Crystal; Symmetry; Method; Result; measured
Na₄LiAlSe₄; I-4, #82; hybrid DFT (HSE06); calculated least direct gap 3.15 eV; -
Ba2CrF6; P4/mbm; DFT (r2SCAN); magnetic moment 0.00 μB/atom; -
Ca2RuTcO6; P21/c; DFT (r2SCAN); volume 11.4 Å³/atom; -
Nb₂OsB₂; P4/mbm, #127; DFT-PBE; volume 12.1 Å³/atom; -
KFe₂F₇; I4/mmm, #139; DFT (r2SCAN); magnetic moment 0.00 μB/atom; -
KSrTiNbO₆; R3m, #160; DFT (r2SCAN); magnetic moment 0.00 μB/atom; -
CsBaSb; F-43m, #216; hybrid DFT (HSE06); calculated least direct gap 1.72 eV; -
RbGaTe₂; I4/mcm, #140; DFT-PBE; volume 36.0 Å³/atom; -
NaGe₂MoO₆; P-1, #2; DFT (r2SCAN); "largest atomic moment 1.27 μB; magnetisation 0.00 T; lead of parallel spins over the best other order -175 meV per magnetic atom"; -
Sr2BN2(N3); P-6m2; hybrid DFT (HSE06); calculated least direct gap 3.61 eV; -
CaYScO4; Imma; DFT-PBE; formation energy -3.36 eV/atom; -
K₂ZnSn; Cmcm, #63; DFT (r2SCAN); formation energy -0.25 eV/atom; -
tetragonal calcium titanate perovskite; -; DFT (r2SCAN); formation energy -3.44 eV/atom; CaTiO3 (Pnma): formation enthalpy -1660.6 kJ/mol (298 K)
LiVF3; P6322; r2SCAN+U; "density 3.41 g/cm³; energy above competing phases 151 meV/atom"; -
CaRhIn₂; Cmcm, #63; DFT (r2SCAN); volume 22.2 Å³/atom; -
ferric phosphate; Pnma, #62; DFT (r2SCAN); magnetic moment 0.00 μB/atom; -
nickel orthotellurate; R-3, #148; DFT (r2SCAN); magnetic moment 0.00 μB/atom; -
Li₂SiTeO₆; P-31c, #163; r2SCAN+rVV10; bulk modulus 114 GPa; -
BaUO4; P21/c; DFT (r2SCAN); "density 7.32 g/cm³; cohesive energy 6.54 eV/atom"; BaUO4 (orthorhombic, Pbcm): density 7.56 g/cm³ (298 K)
K₂PoO₃; P31m, #157; hybrid DFT (HSE06); volume 19.8 Å³/atom; -
SiBr₃F; Pnma, #62; r2SCAN+D4; formation energy -1.50 eV/atom; -
KNi2S3; R-3m; DFT-PBE; calculated least direct gap 0.57 eV; -
Zn₂GaCr₃Se₈; R-3m, #166; DFT (r2SCAN); magnetisation μ0M in r2SCAN 0.00 T; -
NaCaBr₃; R-3, #148; r2SCAN+rVV10; volume 30.5 Å³/atom; -
Cs₂VBr₆; I4/mmm, #139; r2SCAN+U; formation energy -1.44 eV/atom; -
lithium orthotitanate; Cmcm, #63; hybrid DFT (HSE06); formation energy -2.49 eV/atom; -
CuFeCl4; C2221; r2SCAN+U+rVV10; magnetic moment 0.00 μB/atom; -
Hf₆Al₂O; I4/mmm, #139; hybrid DFT (HSE06); calculated band gap 0.00 eV; -
Lu₂CI₂; Ibam, #72; hybrid DFT (HSE06); calculated least direct gap 2.07 eV; -
Co₂HfGe; Fm-3m, #225; DFT (r2SCAN); volume 13.5 Å³/atom; -
sodium indate; R-3m, #166; DFT (r2SCAN); "shear modulus 64 GPa; Young's modulus 159 GPa"; -
MgMnN₂; Fd-3m, #227; DFT-PBE; volume 9.2 Å³/atom; -